{"formula": "Co2 Ge2 Mn1", "sg": "P-3m1", "xc": "r2SCAN meta-GGA", "shear modulus [GPa]": 57, "E-modulus [GPa]": 149}
{"formula": "Fe2MnSi", "sg": "Fm-3m", "case": "(111) surface", "xc": "r2SCAN meta-GGA", "surface formation energy [J m-2]": 2.40}
{"formula": "As2 Ba1 Ge6 In2", "sg": "P-3m1", "xc": "r2SCAN meta-GGA", "enthalpy of formation [eV per atom]": -0.32}
{"formula": "Fe1 O6 Sc3", "sg": "Pna21", "xc": "r²SCAN+U", "total magnetic moment per atom [μ_B/atom]": 0.00}
{"formula": "Mn2Pd3S6", "sg": "R-3m", "case": "double counting: fixed, kelvin: 600", "xc": "r²SCAN+DMFT at 600 K with a fixed double counting", "magnetic-ion contribution to the states at the poorer edge of the DMFT gap (0 if there is no gap or a wide band sets it) [%]": 0.00}
{"formula": "O1 Te1 Zr1", "sg": "P4/nmm", "xc": "HSE06 hybrid DFT", "calculated smallest valence-to-conduction band separation at the same k-point [eV]": 1.50}
{"formula": "Hf3 N6 W1", "sg": "Pmn21", "xc": "r2SCAN meta-GGA", "total magnetic moment per atom [μ_B/atom]": 0.00}
{"formula": "Au2 N1 V1", "sg": "I4/mmm", "xc": "r2SCAN meta-GGA", "enthalpy of formation [eV per atom]": -0.34}
{"formula": "N2 Pa1", "sg": "Fm-3m", "xc": "r2SCAN meta-GGA", "total magnetic moment per atom [μ_B/atom]": 0.25}
{"formula": "Ba2 Mn2 O5", "sg": "C2", "xc": "HSE06 hybrid DFT", "HSE06-calculated average altermagnetic (AM) splitting of opposite-spin bands [eV]": 0.047}
{"formula": "LuZrO3F", "sg": "P21", "xc": "r2SCAN meta-GGA", "volume per atom [Å3/atom]": 12.4}
{"formula": "B3 Ta5", "sg": "I4/mmm", "xc": "r2SCAN meta-GGA", "theoretical density [g/cm3]": 13.72, "energy above the lowest-energy combination of other phases [meV/atom]": 316, "cohesive energy (E_coh) [eV per atom]": 7.67, "Fermi-level density of states [per eV per atom]": 0.38}
{"formula": "Ga3 O4", "sg": "C2/m", "xc": "r2SCAN meta-GGA", "enthalpy of formation [eV per atom]": -1.96}
{"formula": "O4 Sb1 Se1 V1", "sg": "P21", "xc": "r²SCAN+U+rVV10", "remark": "the magnetic order is undecided", "maximum magnetic moment on an individual atom [μ_B]": 1.53, "net magnetization [T]": 0.00, "magnetic energy difference ΔE = E_other − EFM (lowest-energy other order) [meV per magnetic atom]": -4}
{"formula": "Bi1 Co2 O6", "sg": "P-31m", "xc": "r2SCAN meta-GGA", "shear modulus [GPa]": 87, "E-modulus [GPa]": 213}
{"formula": "NaY(CO3)2", "sg": "Pmc21", "xc": "HSE06 hybrid DFT", "calculated energy gap [eV]": 5.78}